Simulation summary

clean Ir(111) surface, surface Ir atom (bonded to 9 Ir, and to Ta of the adsorbate; 0.1 Å above the adsorbate-free surface's top heavy atom; one of 2 alike) beside the adsorbed product of the step Ta(NMe2)5 → Ta(NMe2)4* + NMe2*, coverage 0.98 per nm² | PBEsol ΔSCF on r2SCAN+rVV10 geometries (remark: its lab check passed, but had no case like this; the product may have lower forms) | binding energy of the Ir 4f7/2 photoemission line (zero at the Fermi level, calibrated using one measured line) 60.29 eV | Ir 4f7/2 binding energy shift relative to the substrate peak -0.52 eV
H-decorated S_C near the interface of SiO$_2$ on 4H-SiC(11-20), 2.2 Å into the 4H-SiC from interface 1 | HSE06 (remark: one site in one model; not checked against measurements) | passivation reaction energy referenced to H$_2$ molecules, with the Fermi level at midgap of 4H-SiC (negative = exothermic) -0.45 eV
4H-SiC, N–N complex (N$_{\mathrm{C}}$–N$_{\mathrm{C}}$), in its lowest form at each charge | HSE06 (remark: the pair may not be bound; its two charges lie on unlike sites or axes; a charge isn't stable at this strain; not checked against measurements) | ε(+1/0) − E$_{VBM}$ at ΔV/V = +1.5% (hydrostatic) 2.672 eV
oxidation by aqueous H$_2$O$_2$ of the Si–Si bond in silicon modeled as a SiH(SiH$_3$)$_2$–SiH$_3$ cluster, no further explicit waters, etchant at 1 mol/L, one-step oxidation | ωB97M-V/SMD//B3LYP-D4 (remark: this method missed its lab check) | ΔG‡ at 25 °C (maximum rise in G from the reactants or any prior minimum) 159.4 kJ/mol | lg(k/s⁻¹) per bond from Eyring theory at 25 °C and c(etchant) = 1 mol/L -15.1 | log10 of the bimolecular Eyring rate constant per bond (L mol⁻¹ s⁻¹, 25 °C, dilute limit) -15.1
TiSi2 (space group Fddd), randomly placed Ni atoms on Ti sites, 2.9 per 100 lattice sites, or 9% of the Ti sites | PBEsol | smallest nearest-neighbour separation between nickel atoms 3.32 Å | shortest Ni–Ti distance 3.01 Å | shortest Ni–Si distance 2.37 Å | smallest nearest-neighbour separation between titanium atoms 3.09 Å | shortest Ti–Si distance 2.48 Å | smallest nearest-neighbour separation between silicon atoms 2.44 Å
hydroxylated hexagonal La$_2$O$_3$(0001) (10.0 OH nm⁻²), reaction OH* + phenol → OPh* + H2O (surface group's replacement), 1.20 nm² cell | r2SCAN+rVV10 (remark: not checked against measurements; a barrierless path may exist; a higher saddle may lie on the way; the product isn't quite the equation's; the saddle covers only a later part of the step) | energy barrier measured from an intermediate 0.03 eV | relative energy of the transition state (zero = separated reactants) -1.21 eV | overall reaction barrier, maximum energy rise from any state to a subsequent state, including product desorption 0.71 eV
RuSi (space group Pm-3m), Os migration by the vacancy mechanism, starting from Os on Si's site and a vacancy of Si, whose lowest pair has Os moved to Ru's site | RPBE on r2SCAN geometries (remark: the same calculation in r2SCAN missed its lab check; may not be converged with the cell's size) | activation energy for diffusion with a frozen-in vacancy concentration 1.19 eV
α-cristobalite SiO2(101) with 4.9 single silanols per nm², reaction Ga-O-H* + Sn(NMe2)4 → Ga-O-Sn(NMe2)3* + HNMe2 (next cycle's ligand exchange; following O-H* + GaMe3 → O-GaMe2* + CH4 and then O-GaMe2* + H2O → O-GaMe(OH)* + CH4 and then O-GaMe(OH)* + H2O → O-Ga(OH)2* + CH4; the grafted Ga is bonded to one O and one OH of the surface), 1.63 nm² cell | HSE06-D3(BJ)//r2SCAN+rVV10 (remark: r2SCAN+rVV10 missed its lab check on barriers; a barrierless path may exist; a lower path may exist; the starting surface has a lower form) | E(TS) − E(adsorbed reactants) 0.43 eV | transition state energy E$_{TS}$ referenced to the non-interacting reactants -1.50 eV | E(TS) − E(adsorbed products) 1.09 eV | effective barrier with desorption included (largest climb from any state to a later one along the reaction path) 1.14 eV
Si(100)-(2×1), with one H on each dimer atom, etch step I(g) → I (on its neighbour Si), with the surface's Si-Si (the named bond) parted, and Si-H formed (the first reaction of I• near the Si-Si dimer bond of (*Si)2(*SiH)SiI), 1.18 nm² cell | r2SCAN+rVV10 (remark: this method missed its lab check on barriers; a barrierless path may exist; another bond may react more easily; semilocal DFT tends to lower or remove radicals' barriers; the etchant has already bound at the start; the saddle may be that of another motion; without the halogen atom's spin-orbit coupling) | apparent activation barrier relative to the separated reactants -0.54 eV
SnCl$_2$ + HI → SnClI + HCl (gas-phase protonolysis) | PW6B95-D3(BJ)//ωB97X-D3(BJ) (remark: the same calculation in ωB97M-V missed its lab check on activation energies; the saddle lies below the separated products) | enthalpy barrier at 298 K with respect to the free reactants on the singlet potential energy surface -16.0 kJ/mol
amorphous In-Ga-O with In:Ga = 1:5, Ga atom (bonded to 4 O; 2.54 Å from the defect) at interstitial H (charge +1; as a hydroxyl; nearest metals Ga at 2.2 Å, Ga at 2.5 Å, In at 2.6 Å, Ga at 2.8 Å and Ga at 3.0 Å) | r²SCAN (remark: not checked against measurements; a learned potential made the glass; without the cell's charged background, about 0.2 eV higher per unit of positive charge; with the core hole its sign may differ) | initial-state gallium 1s core-electron binding energy minus its mean value in the film without defects 0.22 eV | initial-state chemical shift of the Ga 1s XPS binding energy from the same atom's defect-free value 0.17 eV
monoclinic HfO2 (space group P21/c), Ca on Hf's site next to W on Hf's site, charge -2, spin 1, about C1 symmetry, nucleus: Ca with 7 O at 2.20 to 2.42 Å, part of the defect, 3.29 Å from the atom with the most spin | r2SCAN on HSE06 geometries | ⁴³Ca quadrupolar coupling constant C$_Q$ -1.89 MHz | N↑ − N↓ in the atom's Voronoi cell 0.001 electrons